First-principles data

AgCu₂GaTe₄ (No. 121) by r2SCAN+rVV10 → L* 44, CIELAB red-green coordinate a* -14, b* coordinate in CIELAB colour space -19, CIELAB chroma C* 24
Ca3Zn2Sb4 (C2/m) by r2SCAN+rVV10 → L* 70, CIELAB red-green coordinate a* 5, b* coordinate in CIELAB colour space -5, CIELAB chroma C* 7
EuAuAs (No. 194) by r²SCAN → L* 73, CIELAB red-green coordinate a* -4, b* coordinate in CIELAB colour space -1, CIELAB chroma C* 4
La2Au6Sn (P-3m1) by r²SCAN → L* 82, CIELAB red-green coordinate a* -2, b* coordinate in CIELAB colour space 6, CIELAB chroma C* 6
Pd3Zn (I4/mmm) by r²SCAN → L* 83, CIELAB red-green coordinate a* 0.00, b* coordinate in CIELAB colour space 3, CIELAB chroma C* 3
Sc₂MgPt₄Ga (No. 166) by r²SCAN → L* 78, CIELAB red-green coordinate a* 12, b* coordinate in CIELAB colour space 25, CIELAB chroma C* 28
IrZn6 (Fm-3m) by r²SCAN → L* 70, CIELAB red-green coordinate a* 3, b* coordinate in CIELAB colour space -4, CIELAB chroma C* 5
La4Ru2Ag5 (P2/m) by r²SCAN → L* 79, CIELAB red-green coordinate a* -1, b* coordinate in CIELAB colour space 3, CIELAB chroma C* 3
Ho3InN (Pm-3m) by r²SCAN → L* 79, CIELAB red-green coordinate a* -2, b* coordinate in CIELAB colour space 6, CIELAB chroma C* 6
KLi₄Cu₃F₁₂ (No. 204) by r²SCAN → L* 36, CIELAB red-green coordinate a* -5, b* coordinate in CIELAB colour space 6, CIELAB chroma C* 8
ZrNiAuAl (No. 187) by r²SCAN → L* 75, CIELAB red-green coordinate a* -3, b* coordinate in CIELAB colour space -2, CIELAB chroma C* 4
ordered K₀.₅Li₀.₅AgCl₃ (No. 1) by r2SCAN+rVV10 → L* 55, CIELAB red-green coordinate a* 3, b* coordinate in CIELAB colour space 20, CIELAB chroma C* 20
Y₃Ga₈Al₃ (No. 71) by r²SCAN → L* 85, CIELAB red-green coordinate a* 1, b* coordinate in CIELAB colour space 0.00, CIELAB chroma C* 1
Ca₂Sc₃S₆ (No. 12) by r²SCAN → L* 48, CIELAB red-green coordinate a* -1, b* coordinate in CIELAB colour space -9, CIELAB chroma C* 9
PuNi3-type YIr₃ by r²SCAN → L* 83, CIELAB red-green coordinate a* 1, b* coordinate in CIELAB colour space 4, CIELAB chroma C* 4
WRu₃ (No. 187) by r²SCAN → L* 86, CIELAB red-green coordinate a* 1, b* coordinate in CIELAB colour space -4, CIELAB chroma C* 4